DFT results

Q: What does HSE06+D3(BJ) give for a twofold-coordinated O with a dangling bond (bonded to two Hf) near the a-HfO2/monolayer-WSe2 interface (1.5 Å into the amorphous HfO2 from interface 1, Fermi level at the VBM of monolayer WSe2, against H2 molecules) (remark: one site in one model; not checked against measurements)?
A: The formation energy from the H-passivated site (charge -1) is 1.72 eV.

Task: estimate the r2SCAN+rVV10 result for a twofold-coordinated O with a dangling bond (bonded to two Al) near the a-Al2O3/monolayer-WSe2 interface (1.5 Å into the amorphous Al2O3 from interface 1, Fermi level at the VBM of monolayer WSe2, against H2 molecules) (remark: one site in one model; not checked against measurements).
Answer: formation energy from the H-passivated site (charge -1) 1.10 eV

Q: What does HISS give for an N dangling bond (backed by two Si) near the interface of SiO2 on Si3N4 (model 2) (5.1 Å into the amorphous Si3N4 from interface 1, Fermi level at the VBM of amorphous Si3N4, against H2 molecules) (remark: one site in one model; not checked against measurements)?
A: The formation energy from the H-passivated site (charge +1) is 2.11 eV, the formation energy from the H-passivated site (charge 0) is 2.74 eV and the formation energy from the H-passivated site (charge -1) is 4.38 eV.

Task: estimate the HISS result for dangling bond on a silicon atom with two Si and one O nearest neighbors, in the vicinity of the interface of the Si(001)/SiO2/Hf0.5Zr0.5O2 stack (0.6 Å into the Si from interface 1, the upper (001) face of Si against SiO2, Fermi level at the VBM of Si, against H2 molecules) (remark: one site in one model; not checked against measurements).
Answer: formation energy from the H-passivated site (charge +1) 0.83 eV, formation energy from the H-passivated site (charge 0) 1.34 eV and formation energy from the H-passivated site (charge -1) 3.02 eV

Q: What does r²SCAN give for a Si dangling bond (backed by three Si, a centre of the Pb family) near the interface of (001) silicon with a Si4O5N2 overlayer (0.9 Å into the Si from interface 1, Fermi level at the VBM of Si, against H2 molecules) (remark: one site in one model; not checked against measurements)?
A: The formation energy from the H-passivated site (charge 0) is 0.87 eV and the formation energy from the H-passivated site (charge -1) is 1.70 eV.

Task: estimate the HSE06 result for a Ga dangling bond (backed by three As) near the interface of Al2O3 on In0.5Ga0.5As(110) (0.8 Å into the In0.5Ga0.5As from interface 2, the lower (110) face of In0.5Ga0.5As against Al2O3, Fermi level at the VBM of In0.5Ga0.5As, against H2 molecules) (remark: one site in one model; not checked against measurements).
Answer: formation energy from the H-passivated site (charge +1) -0.46 eV, formation energy from the H-passivated site (charge 0) 0.77 eV and formation energy from the H-passivated site (charge -1) 2.01 eV

Q: What does HSE06 give for a Si dangling bond (backed by three Si, a centre of the Pb family) near the interface of nitrided SiO2 on Si(001) (1.0 Å into the Si from interface 1, Fermi level at the VBM of Si, against H2 molecules) (remark: one site in one model; not checked against measurements)?
A: The formation energy from the H-passivated site (charge +1) is 1.19 eV, the formation energy from the H-passivated site (charge 0) is 0.96 eV and the formation energy from the H-passivated site (charge -1) is 2.01 eV.

Task: estimate the HSE06 result for DB_As (back bonds to two Ga) near the interface between Al2O3 and (001)-oriented GaAs with As termination (0.7 Å into the GaAs from interface 1, the upper As-terminated (001) face of GaAs against Al2O3, Fermi level at the VBM of GaAs, against H2 molecules) (remark: one site in one model; not checked against measurements).
Answer: formation energy from the H-passivated site (charge +1) -0.48 eV, formation energy from the H-passivated site (charge 0) 0.58 eV and formation energy from the H-passivated site (charge -1) 1.24 eV

Task: estimate the r²SCAN result for a •Si≡Si2O dangling-bond center close to the interface in HfO2/nitrided SiO2/Si(001) (0.4 Å into the Si from interface 1, the upper (001) face of Si against SiO2, Fermi level at the VBM of Si, against H2 molecules) (remark: one site in one model; not checked against measurements).
Answer: formation energy from the H-passivated site (charge +1) 1.30 eV, formation energy from the H-passivated site (charge 0) 1.31 eV and formation energy from the H-passivated site (charge -1) 2.16 eV

Task: estimate the HSE06 result for an N dangling bond (backed by two Si) near the interface of nitrided SiO2 on Si0.75Ge0.25(110) strained to Si (0.2 Å into the Si0.75Ge0.25 from interface 2, Fermi level at the VBM of Si0.75Ge0.25, against H2 molecules) (remark: one site in one model; the defect moves or rebonds away from this site; not checked against measurements).
Answer: formation energy from the H-passivated site (charge +1) 0.82 eV and formation energy from the H-passivated site (charge 0) 1.17 eV

Task: estimate the HSE06 result for an Si2=N• dangling bond near the Si3N4/Si(111) interface (0.8 Å into the amorphous Si3N4 from interface 1, Fermi level at the VBM of Si, against H2 molecules) (remark: one site in one model; not checked against measurements).
Answer: formation energy from the H-passivated site (charge 0) 2.13 eV and formation energy from the H-passivated site (charge -1) 2.33 eV

Task: estimate the HISS result for a Si dangling bond (backed by two Si and one O) near the interface of Al2O3/SiO2 on Si(001) (0.6 Å into the Si from interface 1, the upper (001) face of Si against SiO2, Fermi level at the VBM of Si, against H2 molecules) (remark: one site in one model; not checked against measurements).
Answer: formation energy from the H-passivated site (charge +1) 1.12 eV, formation energy from the H-passivated site (charge 0) 1.44 eV and formation energy from the H-passivated site (charge -1) 2.92 eV

Task: estimate the HSE06 result for a near-interface Ge dangling bond with three Ge back-bonds at HfO2/Ge(001) (0.6 Å into the Ge from interface 2, the lower (001) face of Ge against HfO2, Fermi level at the VBM of Ge, against H2 molecules) (remark: one site in one model; not checked against measurements).
Answer: formation energy from the H-passivated site (charge +1) 1.13 eV, formation energy from the H-passivated site (charge 0) 0.84 eV and formation energy from the H-passivated site (charge -1) 0.80 eV

Q: What does HISS give for dangling bond on a silicon atom with two Si and one O nearest neighbors, in the vicinity of the interface of the Si(001)/SiO2/ZrO2 stack (0.6 Å into the Si from interface 1, the upper (001) face of Si against SiO2, Fermi level at the VBM of Si, against H2 molecules) (remark: one site in one model; not checked against measurements)?
A: The formation energy from the H-passivated site (charge +1) is 0.83 eV, the formation energy from the H-passivated site (charge 0) is 1.34 eV and the formation energy from the H-passivated site (charge -1) is 3.03 eV.

Task: estimate the r²SCAN result for a near-interface Si dangling bond with three Si back-bonds at Al2O3/Si(001) (0.6 Å into the Si from interface 2, the lower (001) face of Si against Al2O3, Fermi level at the VBM of Si, against H2 molecules) (remark: one site in one model; not checked against measurements).
Answer: formation energy from the H-passivated site (charge +1) 1.40 eV, formation energy from the H-passivated site (charge 0) 1.16 eV and formation energy from the H-passivated site (charge -1) 1.66 eV

Task: estimate the HSE06 result for a Ge dangling bond with mixed back-bonding (two O, one Ge) near GeO2-covered Ge(001), model 2 (1.2 Å into the amorphous GeO2 from interface 1, Fermi level at the VBM of Ge, against H2 molecules) (remark: one site in one model; not checked against measurements).
Answer: formation energy from the H-passivated site (charge +1) 0.35 eV, formation energy from the H-passivated site (charge 0) 0.96 eV and formation energy from the H-passivated site (charge -1) 1.34 eV